With r²SCAN+rVV10, we obtain for a neutral vacancy on the Co sublattice (site 1 of 2) in RuCo₃Si₈ in No. 69 (supercell size: 24 atoms, reference: pure elements) (remark: doubtful: it includes the strain energy of another functional's geometry) a defect formation enthalpy ΔH_f of 2.04 eV.

Calculations on a neutral vacancy on the P sublattice (site 3 of 3) in Ga₈NP₇ in No. 146 (supercell size: 32 atoms, reference: pure elements) with r²SCAN+rVV10 yield a defect formation enthalpy ΔH_f of 1.92 eV.

With MACE-MPA-0 (machine-learned potential), we obtain for a neutral vacancy on the P sublattice (4-fold site) in Sr₃Ag₂Zn₂P₄ in No. 164 (supercell size: 33 atoms, reference: pure elements) a defect formation enthalpy ΔH_f of 2.48 eV.

Calculations on neutral Mg on the Ru site in Mg₃Ru₃Ga₂B in No. 189 (supercell size: 27 atoms, reference: pure elements) with HSE06 hybrid DFT (remark: doubtful: it includes the strain energy of another functional's geometry) yield a defect formation enthalpy ΔH_f of 0.80 eV.

Calculations on a neutral vacancy on the Ni sublattice in HfNiP in No. 62 (supercell size: 24 atoms, reference: pure elements) with HSE06 hybrid DFT (remark: doubtful: it includes the strain energy of another functional's geometry) yield a defect formation enthalpy ΔH_f of 1.09 eV.

With GGA-PBEsol, we obtain for a neutral vacancy on the Ag sublattice (site 3 of 3) in YAg₉Bi₂ in No. 2 (supercell size: 36 atoms, reference: pure elements) a defect formation enthalpy ΔH_f of 0.73 eV.

With BEEF-vdW, we obtain for a neutral vacancy on the Mo sublattice (site 1 of 2) in TaW₃Mo₂N₆ in No. 8 (supercell size: 36 atoms, reference: pure elements) (remark: doubtful: it includes the strain energy of another functional's geometry) a defect formation enthalpy ΔH_f of -2.28 eV.

Calculations on neutral Rh on the Mn site in NbMnRh₆ in No. 123 (supercell size: 32 atoms, reference: pure elements) with SOGGA (remark: doubtful: it includes the strain energy of another functional's geometry) yield a defect formation enthalpy ΔH_f of 0.61 eV.

With r2SCAN meta-GGA, we obtain for a neutral vacancy on the Rh sublattice (4-fold site) in MgRh₆Si₄ in No. 187 (supercell size: 33 atoms, reference: pure elements) a defect formation enthalpy ΔH_f of 1.84 eV.

With PET-OMat-S (machine-learned potential), we obtain for a neutral Y vacancy (next to 12 Fe, 3 Nb and 1 Y) in Y3NbFe8 in Cm (36-atom cell, from the pure elements) a defect formation enthalpy ΔH_f of 2.11 eV.

Calculations on a neutral Mn vacancy in Mn2PtNi5 in Pbam (32-atom cell, from the pure elements) with r2SCAN meta-GGA yield a defect formation enthalpy ΔH_f of 2.93 eV.

Calculations on a neutral vacancy on the Au sublattice in La₂Pt₃AuAl₄ in No. 115 (supercell size: 40 atoms, reference: pure elements) with r²SCAN+SOC (remark: doubtful: it includes the strain energy of another functional's geometry) yield a defect formation enthalpy ΔH_f of 1.25 eV.